Q: What does ωB97M-V//PBE0-D3(BJ) give for the gas-phase reaction Rh(MeCp)(cod) + NH3 → Rh(NH2)(cod) + MeCpH (cod: 1,5-cyclooctadiene) (remark: not checked against measurements; the saddle lies below the separated products; the barrier from the reactants' complex may be much higher)?
A: The activation enthalpy at 298 K (one step, from separated reactants) is 153.7 kJ/mol, the Gibbs energy of activation at 298 K and 1 bar (one step, from separated reactants) is 200 kJ/mol, the Gibbs energy of activation at 500 K and 1 bar (one step, from separated reactants) is 233 kJ/mol and the Gibbs energy of activation at 700 K and 1 bar (one step, from separated reactants) is 265 kJ/mol.